First-principles data

At the the study of adsorption in HSE06 (starting from r2SCAN's structures) level, the (10-12) surface of Mg2CdO3 (P-3m1) (remark: at this coverage) shows a hydrogen adsorption energy calculated with the HSE06 hybrid functional of 0.36 eV.

According to the study of adsorption in HSE06 (starting from r2SCAN's structures), a tetragonal HfTiN2(110) slab (P4/mmm, No. 123) has a hydrogen adsorption energy calculated with the HSE06 hybrid functional of -0.39 eV.

According to the study of adsorption in HSE06 (starting from r2SCAN's structures), a monoclinic Zr4AsTe5(100) slab (C2/m, No. 12) has a hydrogen adsorption energy calculated with the HSE06 hybrid functional of 0.468 eV.

According to the study of adsorption in HSE06 (starting from r2SCAN's structures), a tetragonal TaNi5Zn2(001) slab (I4/mmm, No. 139) has a hydrogen adsorption energy calculated with the HSE06 hybrid functional of -0.60 eV, a CO adsorption energy (HSE06) of -1.638 eV and a HSE06 adsorption energy difference E_ads(H) − E_ads(CO) of 1.04 eV.

At the the study of adsorption in HSE06 (starting from r2SCAN's structures) level, an orthorhombic Mo3CoB3(130) slab (Cmcm, No. 63) shows a hydrogen adsorption energy calculated with the HSE06 hybrid functional of -0.95 eV.

At the the study of adsorption in HSE06 (starting from r2SCAN+rVV10's structures) level, a tetragonal KMgAs(001) slab (P4/nmm, No. 129) (remark: at this coverage) shows a hydrogen adsorption energy calculated with the HSE06 hybrid functional of 1.35 eV.

According to the study of adsorption in HSE06 (starting from r2SCAN's structures), the (130) surface of Nb4AlC2 (Cmcm) has a hydrogen adsorption energy calculated with the HSE06 hybrid functional of -1.41 eV, a chlorine adsorption energy calculated with the HSE06 hybrid functional of -2.70 eV and a hydrogen adsorption energy minus chlorine adsorption energy with the HSE06 hybrid functional of 1.29 eV.

According to the study of adsorption in HSE06 (starting from r2SCAN's structures), an orthorhombic YAlO3(100) slab has a hydrogen adsorption energy calculated with the HSE06 hybrid functional of 0.95 eV.

According to the study of adsorption in HSE06 (starting from r2SCAN's structures), a tetragonal HfZr4TiSi4(121) slab (P4/m, No. 83) has a hydrogen adsorption energy calculated with the HSE06 hybrid functional of -1.34 eV, an OH adsorption energy (HSE06) of -2.367 eV and a HSE06 adsorption energy difference E_ads(H) − E_ads(OH) of 1.03 eV.

According to the study of adsorption in HSE06 (starting from r2SCAN's structures), a hexagonal InHf3N2(10-10) slab (P63/mmc, No. 194) has a hydrogen adsorption energy calculated with the HSE06 hybrid functional of -0.75 eV, a nitrogen adsorption energy calculated with the HSE06 hybrid functional of -1.51 eV and a hydrogen adsorption energy minus nitrogen adsorption energy with the HSE06 hybrid functional of 0.76 eV.

According to the study of adsorption in HSE06 (starting from r2SCAN's structures), a cubic Zr4Os2N(110) slab (Fd-3m, No. 227) (remark: on one of two sides that nearly tie) has a hydrogen adsorption energy calculated with the HSE06 hybrid functional of -1.126 eV.

At the the study of adsorption in HSE06 (starting from r2SCAN's structures) level, the (11-20) surface of CdAlBiTe (R3m) shows a hydrogen adsorption energy calculated with the HSE06 hybrid functional of 0.43 eV.